DFT results

* Cr-Rh compound CrRh4 in #87, -1% uniaxial strain along [100]: SevenNet-0 (machine-learned potential) volume 13.8 Å³/atom
* CsRbH2I4 in #97: DFT-PBEsol (remark: doubtful) mean electron mass 0.74 m_e
* BeCdHgZnS4 in #6: DFT-PBEsol transverse speed of sound in a polycrystal 2.274 km/s, elastic Debye temperature 277.9 K
* Sr-Ga-Al compound SrGa3Al4 in #123: DFT-PBEsol (remark: without LO-TO splitting) top optical phonon 319 cm-1